[PET-OMat-S (machine-learned potential)] CaNi3Zn2 in P6/mmm: compression modulus = 104 GPa
[PBEsol] LiBa2CuSb2 in P-6m2: compression modulus = 41 GPa
[PET-MAD-S 1.6 (machine-learned potential)] NaTaN2 in I-42d: compression modulus = 62 GPa
[PET-OMat-S (machine-learned potential)] YHfAg4 in Cmmm: compression modulus = 90 GPa
[PBEsol] TiRhCu2 in P4/mmm: compression modulus = 191 GPa
[PBEsol] WRu3Cu2 in P4/mmm: compression modulus = 254 GPa
[PET-MAD-S 1.6 (machine-learned potential)] TaWRu3 in Cmcm: compression modulus = 219 GPa
[PBEsol] chalcopyrite-type CuPN2: compression modulus = 225 GPa
[MACE-MPA-0 (machine-learned potential)] GdGa3O6 in R3: compression modulus = 156 GPa
[MACE-MPA-0 (machine-learned potential)] SrCuAgSnSSe3 in P1: compression modulus = 29 GPa
[MACE-MPA-0 (machine-learned potential)] Ag4LiI5 in R-3m: compression modulus = 29 GPa
[PBEsol] CuAu2In in P4/mmm: compression modulus = 138 GPa
[PET-OMat-S (machine-learned potential)] MgCdSi2Sb2P2 in C2: compression modulus = 53 GPa
[PBEsol] K2NaP in F-43m: compression modulus = 21 GPa
[PET-OMat-S (machine-learned potential)] In2GaBP3Sb in Amm2: compression modulus = 66 GPa
[PET-MAD-S 1.6 (machine-learned potential)] Nb4B2SnGe in P-6m2: compression modulus = 159 GPa
[PET-MAD-S 1.6 (machine-learned potential)] Li3BiSe3S in Cm: compression modulus = 27 GPa
[PET-OMat-S (machine-learned potential)] GaAl4P4Bi in R3m: compression modulus = 67 GPa
[rVV10] Bi2Cl2I3Br in P1: compression modulus = 11 GPa
[PBEsol] Ta3Mn2Fe in P4/mmm: compression modulus = 254 GPa
[r2SCAN] GaP in P42/mnm: compression modulus = 82 GPa [expt.: GaP (F-43m): bulk modulus 91.43 GPa]
[MACE-MPA-0 (machine-learned potential)] Sc4SnO2Se in P-6m2: compression modulus = 97 GPa
[PBEsol] Ca2RuPt3 in R-3m: compression modulus = 154 GPa
[PBEsol] LiPd2Cu9 in P-3m1: compression modulus = 152 GPa
[MACE-MPA-0 (machine-learned potential)] YGa2Cu3O6 in C2/m: compression modulus = 127 GPa
[PBEsol] Cs2OsO2F4 in C2/m: compression modulus = 22 GPa
[PBEsol] HfTiNb6 in Cmmm: compression modulus = 160 GPa
[EAM (force field)] PtAg2Cu3 in P-6m2: compression modulus = 110 GPa
[SevenNet-0 (machine-learned potential)] V6CuPd in Pm-3: compression modulus = 182 GPa
[SevenNet-0 (machine-learned potential)] MgAs2 in I4122: compression modulus = 30 GPa
[PBEsol] BaPt2B2C in I4/mmm: compression modulus = 172 GPa
[PBEsol] Na3F2Cl in P-3m1: compression modulus = 38 GPa